Calculated properties

Q: What does HSE06+D3 give for GeBr4 (space group C2/c)?
A: The density ρ is 3.359 g/cc, the mean nearest-neighbor separation is 2.277 Å, the a-axis length is 12.57 Å, the lattice parameter b is 5.963 Å, the c is 11.66 Å and the β angle of the conventional unit cell is 117.5 degrees.

Task: estimate the hybrid DFT (HSE06) result for CsRbI2O6 (space group Pm).
Answer: V/N 20 Å³ per atom